We ran r²SCAN molecular dynamics on the Sb knock-on in cubic gallium antimonide (F-43m) (one 13.1 eV recoil event along [0.75 0.4 1] in a 144-atom cell at 0 K, 4-fold coordinated by Ga, launched 54° from the vector to a bonded neighbour, initial line of flight passing 1.4 Å from the Sb atom 4.1 Å ahead) and found that its distance between the recoiling atom and its original site 76.83 fs into the recoil is 2.76 Å, its distance between the recoiling atom and its original site 114.31 fs into the recoil is 3.35 Å, its distance between the recoiling atom and its original site 172.57 fs into the recoil is 3.93 Å, its distance between the recoiling atom and its original site 255.07 fs into the recoil is 4.30 Å, its distance between the recoiling atom and its original site 386.69 fs into the recoil is 4.08 Å and its distance between the recoiling atom and its original site 574.19 fs into the recoil is 4.83 Å.
When a recoiling N atom in BN (hexagonal BN structure, bonded to 3 B, 192-atom cell at 0 K, at r2SCAN+rVV10's lattice, kicked along [-0.1 -0.52 0.62 1], 77° from pointing at a bonded neighbour, on a line that passes 1.2 Å from the B atom 3.0 Å ahead, one trajectory after a recoil of 24.8 eV) is calculated with r²SCAN molecular dynamics, the distance between the recoiling atom and its original site 2.43 fs into the recoil is 0.45 Å, the distance between the recoiling atom and its original site 3.66 fs into the recoil is 0.66 Å, the distance between the recoiling atom and its original site 5.54 fs into the recoil is 0.98 Å, the distance between the recoiling atom and its original site 8.2 fs into the recoil is 1.39 Å, the distance between the recoiling atom and its original site 11.98 fs into the recoil is 1.88 Å and the distance between the recoiling atom and its original site 17.67 fs into the recoil is 2.42 Å.